Simulation summary

Q: What does DFT-HSE06 give for BaBi(PO4)2 in P-3?
A: The calculated direct gap Eg^dir is 1.13 eV and the calculated energy gap including spin-orbit interaction is 1.06 eV.